First-principles data

CuPdAu₇ (No. 149) by HSE06 hybrid DFT => DOS within ~0.4 eV of EF 0.237 states/eV per atom
CuC₂N₃ (No. 63), tin at the copper position (Sn_Cu), 1 of 6 replaced by r²SCAN+D3(BJ)-ATM (remark: doubtful: the cell isn't fully relaxed) => substitution energy E_sub 1.5 eV
Mg₄YCu (No. 65), manganese at the magnesium position (Mn_Mg) (site 6 of 6), 1 of 32 replaced by GGA-PBEsol => substitution energy E_sub 1.2 eV
LaYSc₂O₆ (No. 31), (0 1 0) face, 11.5 Å thin film by r2SCAN meta-GGA => calculated smallest valence-to-conduction band gap at the same k-point 4.067 eV
TiV₂WN₂ (No. 44), (0 1 0) face, 4.2 Å thin film by r2SCAN meta-GGA => calculated E_gap 0.0 eV
CoIn (No. 191), (101̄0) face, 10.4 Å thin film by r2SCAN meta-GGA => DOS within ~0.2 eV of EF 0.436 states/eV per atom, maximum site-projected spin moment 1.865 μ_B
Y₂ZrRh₃ (No. 164), (101̄0) face, 12.2 Å thin film by GGA-PBEsol => DOS within ~0.2 eV of EF 0.605 states/eV per atom
hexagonal ZrO by vdW-DF3-opt1 (remark: doubtful: the average over energy may be far from the value at the Fermi level itself, and can even change the other way) => DOS within ~0.4 eV of EF 0.102 states/eV per atom
ScTe (No. 194), gold at the scandium position (Au_Sc), 1 of 16 replaced by r²SCAN+SOC => DOS within ~0.4 eV of EF 0.642 states/eV per atom
LuFeNO (No. 123) by r2SCAN meta-GGA (remark: doubtful: it includes the strain energy of another functional's geometry) => formation enthalpy -1.7 eV per atom
HgMnO₃ (No. 148), neutral mercury vacancy (V_Hg), 40-atom supercell by PBEsol+DMFT => max. long-lived d moment (PM state) 2.900 μ_B, maximum instantaneous local moment of a d shell 3.121 μ_B
KNa2Au3P2 (R-3m) by r2SCAN meta-GGA => calculated E_gap 0.6 eV
Zr₄O₄Te₃S (No. 107) by MACE-MPA-0+D3(BJ) (machine-learned potential) (remark: doubtful: it relaxed to a cell whose proportions differ from the given one's by over 8%) => modulus of rigidity (Hill average) 50.20 GPa, isotropic Young's modulus in the Voigt–Reuss–Hill (VRH) scheme 126.6 GPa, largest normal-mode wavenumber at the simulation cell's Brillouin-zone center 613.5 cm⁻¹, ΔH_mix relative to ZrOTe (P4/nmm) and ZrOS (P4/nmm) 37.46 meV per atom, Poisson's ratio νH in the Hill approximation 0.261
Fe2GaAl (P4/mmm), neutral Al-on-Fe antisite, 32-atom cell, from the pure elements by PET-OMat-S (machine-learned potential) => formation energy 0.7 eV
Sn₂Ge₃SSe₄ (No. 8), aluminum at the tin position (Al_Sn) (next to 6 Se), 1 of 6 replaced by GGA-PBEsol => calculated energy gap between occupied and unoccupied states 0.000 eV
ZrIr2In (P4/mmm) by r²SCAN+SOC => DOS within ~0.4 eV of EF 0.365 states/eV per atom
Ti₂SbS (No. 160), arsenic at the antimony position (As_Sb), 1 of 16 replaced by r2SCAN meta-GGA => unit-cell edge length a 3.561 Å, unit-cell parameter c 19.29 Å, mean dopant–neighbour distance over the 6 closest atoms 2.722 Å, volumetric strain based on volume per atom -0.587 %
Bi₂In₃SbTe₉ (No. 8), 2D slab, 1-layer slab by HSE06+D3 => ionization energy 5.6 eV
V₆WO₁₂ (No. 148), (112̄0) face, 8.9 Å thin film by r2SCAN meta-GGA => maximum site-projected spin moment 1.713 μ_B
BaNiO₃ (No. 186), zirconium at the barium position (Zr_Ba), 1 of 6 replaced by GGA-PBEsol => total spin moment per cell 2 μ_B, maximum site-projected spin moment 0.466 μ_B
CuBiO₃ (No. 14), (0 0 1) face, 8.4 Å thin film by r²SCAN+D3(BJ)-ATM => surface energy σ 0.5 J/m2
FrSeO2F (P21/m), (010) surface, 13.2 Å film by r²SCAN+D3(BJ)-ATM => CBM depth below vacuum 2.8 eV
Ta₈Co₁₅IrAl₈ (No. 216) by PBEsol+DMFT => max. long-lived d moment (PM state) 0.633 μ_B, maximum instantaneous local moment of a d shell 1.479 μ_B
TaFe (No. 221), (1 1 0) face, 10.7 Å thin film by GGA-PBEsol => magnetization M 0.2 μ_B/atom